## TlRh3O6 in P-1
DFT (r2SCAN) results
theoretical density: 7.62 g/cm^3
decomposition energy (negative if stable): -3 meV atom⁻¹
cohesive energy: 4.48 eV atom⁻¹
electronic DOS g(E<sub>F</sub>): 0.22 per eV per atom

## Hg<sub>2</sub>CdTeSe<sub>2</sub> in Cmc2<sub>1</sub>
r2SCAN+rVV10 results
theoretical density: 7.20 g/cm^3
decomposition energy (negative if stable): 44 meV atom⁻¹
cohesive energy: 2.11 eV atom⁻¹

## GeSi<sub>2</sub>O<sub>6</sub> in C2
DFT (r2SCAN) results
theoretical density: 3.21 g/cm^3
decomposition energy (negative if stable): 25 meV atom⁻¹
cohesive energy: 5.96 eV atom⁻¹

## MgPtTe in F-43m
r2SCAN+rVV10 results
theoretical density: 9.08 g/cm^3
cohesive energy: 4.19 eV atom⁻¹
electronic DOS g(E<sub>F</sub>): 0.13 per eV per atom

## NiRu<sub>2</sub>Al<sub>3</sub> in Pmma
DFT (r2SCAN) results
theoretical density: 7.39 g/cm^3
decomposition energy (negative if stable): 12 meV atom⁻¹
cohesive energy: 5.44 eV atom⁻¹
electronic DOS g(E<sub>F</sub>): 0.26 per eV per atom

## KNbSe<sub>2</sub> in Cm
r2SCAN+rVV10 results
theoretical density: 5.10 g/cm^3
decomposition energy (negative if stable): 33 meV atom⁻¹
cohesive energy: 4.45 eV atom⁻¹

## Tb6InSi2 in Immm
DFT (r2SCAN) results
theoretical density: 7.80 g/cm^3
decomposition energy (negative if stable): -3 meV atom⁻¹
electronic DOS g(E<sub>F</sub>): 0.60 per eV per atom

## Sc<sub>2</sub>CS in P6<sub>3</sub>/mmc
DFT (r2SCAN) results
theoretical density: 3.62 g/cm^3
decomposition energy (negative if stable): 7 meV atom⁻¹
cohesive energy: 6.20 eV atom⁻¹

## Gd2C in P-3m1
DFT (r2SCAN) results
theoretical density: 7.70 g/cm^3
decomposition energy (negative if stable): -105 meV atom⁻¹
cohesive energy: 5.55 eV atom⁻¹
electronic DOS g(E<sub>F</sub>): 0.44 per eV per atom

## Hf<sub>4</sub>MnOs<sub>2</sub>Ir in P4/mmm
DFT (r2SCAN) results
theoretical density: 16.60 g/cm^3
decomposition energy (negative if stable): 27 meV atom⁻¹
cohesive energy: 7.18 eV atom⁻¹
electronic DOS g(E<sub>F</sub>): 0.19 per eV per atom

## ScGa<sub>2</sub>RhO<sub>6</sub> in P2<sub>1</sub>/m
DFT (r2SCAN) results
theoretical density: 5.59 g/cm^3
decomposition energy (negative if stable): 23 meV atom⁻¹
cohesive energy: 5.43 eV atom⁻¹

## Li<sub>2</sub>ZnF<sub>4</sub> in Fd-3m
DFT (r2SCAN) results
theoretical density: 3.65 g/cm^3
decomposition energy (negative if stable): 24 meV atom⁻¹
cohesive energy: 4.06 eV atom⁻¹

## WSi<sub>2</sub> in Cccm
DFT (r2SCAN) results
theoretical density: 9.93 g/cm^3
cohesive energy: 6.04 eV atom⁻¹
electronic DOS g(E<sub>F</sub>): 0.032 per eV per atom
measured: WSi2 (I4/mmm): density = 9.86 g/cm³

## Rh<sub>2</sub>BiSb in P2<sub>1</sub>/m
r2SCAN+rVV10 results
theoretical density: 11.50 g/cm^3
cohesive energy: 4.61 eV atom⁻¹
electronic DOS g(E<sub>F</sub>): 0.461 per eV per atom

## AlZrF<sub>7</sub> in P2<sub>1</sub>/c
DFT (r2SCAN) results
theoretical density: 4.00 g/cm^3
decomposition energy (negative if stable): 7 meV atom⁻¹
cohesive energy: 5.67 eV atom⁻¹

## RbAgMgSnO<sub>4</sub> in P2<sub>1</sub>/c
DFT (r2SCAN) results
theoretical density: 5.97 g/cm^3
decomposition energy (negative if stable): 37 meV atom⁻¹
cohesive energy: 4.25 eV atom⁻¹

## Ni3Pt13Cu2 in P-31m
DFT (r2SCAN) results
theoretical density: 18.23 g/cm^3
decomposition energy (negative if stable): 21 meV atom⁻¹
cohesive energy: 5.42 eV atom⁻¹
electronic DOS g(E<sub>F</sub>): 0.65 per eV per atom

## Mg<sub>2</sub>As<sub>2</sub>O<sub>7</sub> in P2<sub>1</sub>/c
DFT (r2SCAN) results
theoretical density: 3.96 g/cm^3
cohesive energy: 4.69 eV atom⁻¹
measured: Mg2As2O7 (thortveitite type, C2/m): density = 3.982 g/cm³ (directly measured density)

## IrIn<sub>31</sub>Sb<sub>32</sub> in Cm
r2SCAN+rVV10 results
theoretical density: 5.77 g/cm^3
cohesive energy: 2.97 eV atom⁻¹
electronic DOS g(E<sub>F</sub>): 0.081 per eV per atom

## MgCrTi<sub>2</sub>N<sub>4</sub> in I-4m2
DFT (r2SCAN) results
theoretical density: 5.07 g/cm^3
decomposition energy (negative if stable): 27 meV atom⁻¹
cohesive energy: 5.68 eV atom⁻¹
electronic DOS g(E<sub>F</sub>): 0.20 per eV per atom

## K<sub>2</sub>CdSnO<sub>4</sub> in I-4
DFT (r2SCAN) results
theoretical density: 4.30 g/cm^3
decomposition energy (negative if stable): 45 meV atom⁻¹
cohesive energy: 3.78 eV atom⁻¹

## LaNiSi<sub>2</sub> in Cmcm
DFT (r2SCAN) results
theoretical density: 5.85 g/cm^3
decomposition energy (negative if stable): -25 meV atom⁻¹
cohesive energy: 5.31 eV atom⁻¹
electronic DOS g(E<sub>F</sub>): 0.41 per eV per atom

## CaTiO3 in R-3
r2SCAN+U results
theoretical density: 3.72 g/cm^3
measured: CaTiO3 (orthorhombic, Pnma): density = 4.1 g/cm³

## Pt<sub>4</sub>Sn<sub>5</sub> in P6<sub>3</sub>/mmc
DFT (r2SCAN) results
theoretical density: 12.04 g/cm^3
decomposition energy (negative if stable): 16 meV atom⁻¹
cohesive energy: 4.87 eV atom⁻¹
electronic DOS g(E<sub>F</sub>): 0.31 per eV per atom